First-principles data

formula  space group  case  method  remark  result
amorphous-phase InGaZnO4  -  O atom (bonded to 2 In, 1 Ga and 1 Zn; 2.59 Å from the defect) at an O vacancy (charge +2; the missing O was bonded to 2 Ga and 1 Zn; nearest metals Zn at 2.1 Å, Ga at 2.4 Å, Zn at 2.9 Å, Ga at 2.9 Å and In at 3.1 Å)  r2SCAN  such values missed their lab check; a learned potential made the glass  quadrupole coupling C_Q of ¹⁷O -2.20 MHz; field-gradient asymmetry η 0.13
Ir(100) surface step *Ir(acac)2 + *H → *Ir(acac) + *Hacac  -  Hacac: acetylacetone (enol), acac: acetylacetonate  harmonic transition-state theory on optB88-vdW//rev-vdW-DF2  the same calculation in rev-vdW-DF2 missed its lab check on barriers; the saddle is only one stage's, and another may be higher; the barrier may be far too high, as the path may not begin at the reactant's lowest pose; DFT didn't follow the whole path; the saddle is mainly another motion than the bond's breaking  log10 of the forward rate constant in s⁻¹ (200 °C, per site at unit coverages) -9.2; log10 of the forward rate constant in s⁻¹ (300 °C, per site at unit coverages) -5.4; log10 of the forward rate constant in s⁻¹ (400 °C, per site at unit coverages) -2.7; log10 of the backward rate constant in s⁻¹ (300 °C, per site at unit coverages) -4.7
HfZrO4  Pc  Rh on Hf's site, net spin 1 μB at charge -2 and 0 μB at charge -3, in a metastable form at charge -2  DD-r2SCAN  the host also self-traps holes; from an extrapolated curve; such barriers missed their lab check, and real ones can be far lower  classical capture barrier from the configuration-coordinate curves (hole capture at charge -3) 2.27 eV
amorphous In-Zn mixed oxide with a molar In-to-Zn ratio of 2:1  -  Zn atom (bonded to 4 O; 3.58 Å from the defect) at an O vacancy holding one H (charge +1; as H on metal; the missing O was bonded to 1 In and 2 Zn; nearest metals Zn at 1.9 Å, In at 1.9 Å, Zn at 2.4 Å, In at 3.4 Å and In at 3.5 Å)  HSE06 on r2SCAN geometries  such values missed their lab check; a learned potential made the glass  quadrupole coupling C_Q of ⁶⁷Zn -16.1 MHz
β-Si3N4(0001) with 6.0 NH2 and 6.0 NH per nm² after 4.0 NH2 per nm² were exchanged for F  -  one impact of a neutral 25 eV Ar atom, at normal incidence, lateral offsets 1.43 Å from F (0.2 Å down from the top) and 1.64 Å from H (0.8 Å down from the top), surface at 0 K, at F_max on the projectile  RPBE on r2SCAN geometries  not checked against measurements; one trajectory, not a mean  potential energy (relative to the slab at rest and the projectile far away) 12.11 eV
alpha-niobium dioxide  -  interstitial Ru  r2SCAN  this charge state isn't settled  distance from the Ru atom to its nearest neighbour, O (charge +6) 1.99 Å; distance from the Ru atom to its nearest neighbour, O (charge +5) 2.02 Å; distance from the Ru atom to its nearest neighbour, O (charge +4) 2.03 Å; distance from the Ru atom to its nearest neighbour, O (charge +2) 2.03 Å; distance from the Ru atom to its nearest neighbour, O (charge 0) 2.01 Å
single Co adatom on 1 ML pseudomorphic Cu/Pt(111)  -  -  r2SCAN+rVV10  it's partly embedded in the top layer; the added element's arrangement is assumed  distance to the nearest Cu atom (at its lowest site) 2.32 Å; height above the clean surface's outermost atom (at its lowest site) 0.94 Å; Bader charge (at its lowest site) 0.27 e; magnitude of its Hirshfeld spin moment (at its lowest site) 2.24 μB
rutile (titanium dioxide)  -  Os replacing Ti, overall spin moment 3 μB when the defect charge is +1, 2 μB when it is 0  r2SCAN  depends on the cell's size; such energies were too low in their lab check  vertical photoionization energy (electron release from charge 0) 1.36 eV
monoclinic zirconia  P2_1/c, no. 14  Ni replacing Zr, charge +2, spin 1, about C1 symmetry, nucleus: Ni with 6 O at 1.84 to 2.00 Å, part of the defect, 1.92 Å from the atom with the most spin  HSE06  transition-metal guests' couplings missed their lab check; a lower, rearranged state exists; much of the isotropic part may be the PAW potential's error; the orbital term is left out, and may be large  principal ⁶¹Ni hyperfine value (smallest in size) 8.01 MHz; principal ⁶¹Ni hyperfine value (middle in size) 9.00 MHz; principal ⁶¹Ni hyperfine value (largest in size) 10.9 MHz; core-polarization part of the isotropic ⁶¹Ni hyperfine coupling -2.27 MHz
an N vacancy near the interface of SiO2 on Si3N4 (model 2)  -  6.3 Å into the amorphous Si3N4 from interface 2, at a site bonded to 3 Si  HSE06  one site in one model; a metastable level; this method missed its lab check  transition level above valence band of amorphous Si3N4 (+2/0) 1.32 eV
reaction Co(CH2CHCH2)(CO)3(g) + 4 SiH3Cl(g) → CoSi2(s) + 2 SiCl2(g) + 3/2 C2H2(g) + 3 CO(g) + 7 H2(g)  -  -  RPBE//rev-vdW-DF2  this method missed its lab check, putting depositions too far uphill  electronic reaction energy 6.65 eV; reaction free energy with each gas at 1 bar (200 °C) 0.69 eV; reaction free energy with each gas at 1 bar (300 °C) -0.39 eV; reaction free energy with each gas at 1 bar (400 °C) -1.48 eV
clean (111) surface of copper  -  adsorbed product of the step Ni(CO)4 → Ni(CO)3* + CO*, at a coverage of 1.14/nm²  r2SCAN on r2SCAN+rVV10 geometries  the product may have lower forms  work function with the adsorbate 5.21 eV